Calculated properties

Calculations on ZrNb2MoN4 (space group P3m1) with PET-MAD-S 1.6 (machine-learned potential) yield a volume of 10.8 Å³/atom.
With r²SCAN, we obtain for a neutral aluminum monovacancy in LuAlSi (space group Cmcm, No. 63) (36-atom cell) a mean outward shift of the defect site's first shell of neighbours of -0.021 Å and a largest shift of a host atom of 0.073 Å.
With HSE12s, we obtain for Mg2Au4AgZn (space group P4/mmm, No. 123) a density of states within about 0.4 eV of the Fermi level of 0.237 states/eV per atom.
Calculations on the Rb2Au2SeTe (010) surface (space group Amm2, No. 38) (7.0 Å film) with LDA (remark: doubtful: the cells may differ in a second way, such as a distortion that only some of them made, so their differences needn't come from the stated change) yield an electron affinity of 3.04 eV.
With mTASK, we obtain for BrI (space group Cmcm) (remark: doubtful) a hole mass (harmonic mean over directions) of 1.455 m_e.
With LDA, we obtain for the Zn3S2Se (10-10) surface (space group P31m, No. 157) (5.8 Å film) an electron affinity of 3.77 eV.
Calculations on scandium on the niobium site in Zr3NbCu2 (space group P4/mmm, No. 123) (1 in 4) with HSE06 yield a density of states within about 0.4 eV of the Fermi level of 0.873 states/eV per atom.
Calculations on tantalum on the titanium site (12-fold site) in Ti5Co2 (space group P-1, No. 2) (1 in 20) with GGA-PBEsol yield a substitution energy of 0.51 eV.
With rMS-RPBEl, we obtain for ScHfAg (space group Pnma, No. 62) a computed band gap of 0.00 eV.
With LDA (VWN), we obtain for In2Te (space group P-3m1) (remark: doubtful) a density of states within about 0.4 eV of the Fermi level of 0.282 states/eV per atom.
Calculations on Pd2AgSn (space group P4/mmm, No. 123) with GGA-PBEsol yield a density of states within about 0.4 eV of the Fermi level of 0.459 states/eV per atom.
Calculations on the BaPd2Al5 (100) surface (space group Immm, No. 71) (10.4 Å film) with r2SCAN+rVV10 yield a density of states within about 0.2 eV of the Fermi level of 0.542 states/eV per atom.